Compound & Case & Theory & Remark & Result \\
\hline
non-crystalline Ga-Zn oxide of metal composition Ga:Zn = 1:5 & Zn atom (bonded to 5 O at 1.93 to 2.49 Å), defect-free, quenched sample 7 & r²SCAN with semicore states & such values missed their lab check; a learned potential made the glass & quadrupole coupling C_Q of ⁶⁷Zn -29.8 MHz \\
amorphous In-Zn oxide (In:Zn = 1:3) & Zn atom (bonded to 4 O; 2.43 Å from the defect) at interstitial H (charge -1; as a hydroxyl; nearest metals Zn at 2.3 Å, Zn at 2.4 Å, Zn at 2.4 Å, In at 2.7 Å and Zn at 2.8 Å) & HSE06 on r²SCAN geometries & such values missed their lab check; a learned potential made the glass; it may ionize in a larger cell; metals trap two of the electrons, and in HSE06 such forms are almost never as stable as charge +1; includes a lasting rearrangement of the glass & quadrupole coupling C_Q of ⁶⁷Zn -16.7 MHz \\
non-crystalline Ga-Zn oxide of metal composition Ga:Zn = 1:2 & Zn atom (bonded to 3 O at 1.85 to 1.92 Å), defect-free, quenched sample 5 & LAK on r²SCAN geometries & such values missed their lab check; a learned potential made the glass & quadrupole coupling C_Q of ⁶⁷Zn 57.7 MHz \\
non-crystalline In-Zn oxide of metal composition In:Zn = 1:2 & Zn atom (with a share of the trapped electrons; neighbours O at 1.96, 1.99 and 2.00 Å; nearest metal Zn at 2.72 Å; 3.24 Å from the defect) at an O vacancy holding one H (charge -1; as H on metal; the missing O was bonded to 2 In and 2 Zn; nearest metals Zn at 1.9 Å, In at 2.1 Å, In at 2.3 Å, Zn at 2.7 Å and Zn at 3.2 Å) & HSE06 on r²SCAN geometries & such values missed their lab check; a learned potential made the glass; it may ionize in a larger cell; metals trap two of the electrons, and in HSE06 such forms are almost never as stable as charge +1 & quadrupole coupling C_Q of ⁶⁷Zn -7.0 MHz; field-gradient asymmetry η 0.33 \\
non-crystalline In-Zn oxide of metal composition In:Zn = 1:5 & Zn atom (bonded to 4 O; 2.71 Å from the defect) at an O vacancy with one H 2.6 Å away (charge +1; as H on metal; the missing O was bonded to 1 In and 3 Zn; the metals nearest to the vacant site are Zn at 2.4 Å, Zn at 2.6 Å, Zn at 2.7 Å, In at 2.9 Å and Zn at 3.1 Å) & LAK on r²SCAN geometries & such values missed their lab check; a learned potential made the glass; includes a lasting rearrangement of the glass & quadrupole coupling C_Q of ⁶⁷Zn -33.9 MHz \\
amorphous In-Zn oxide (In:Zn = 2:1) & Zn atom (bonded to 5 O; to 4 O without the defect; 2.66 Å from the defect) at interstitial H (charge -1; as a hydroxyl; nearest metals Zn at 2.5 Å, Zn at 2.7 Å, In at 2.7 Å, In at 3.0 Å and In at 3.0 Å) & LAK on r²SCAN geometries & such values missed their lab check; a learned potential made the glass; the structure isn't a minimum in HSE06; it may ionize in a larger cell; metals trap two of the electrons, and in HSE06 such forms are almost never as stable as charge +1; includes a lasting rearrangement of the glass & quadrupole coupling C_Q of ⁶⁷Zn -25.0 MHz \\
amorphous Ga-Zn oxide (Ga:Zn = 1:1) & Zn atom (bonded to 5 O; 3.57 Å from the defect) at an O vacancy holding one H (charge -1; as H on metal; the missing O was bonded to 1 Ga and 2 Zn; nearest metals Zn at 1.5 Å, Zn at 2.1 Å, Ga at 2.7 Å, Ga at 2.9 Å and Ga at 3.4 Å) & LAK on r²SCAN geometries & such values missed their lab check; a learned potential made the glass; metals trap two of the electrons & quadrupole coupling C_Q of ⁶⁷Zn -14.5 MHz \\
non-crystalline In-Zn oxide of metal composition In:Zn = 1:1 & Zn atom (bonded to 4 O at 1.85 to 1.99 Å), defect-free, quenched sample 5 & r²SCAN with semicore states & such values missed their lab check; a learned potential made the glass & quadrupole coupling C_Q of ⁶⁷Zn -22.2 MHz \\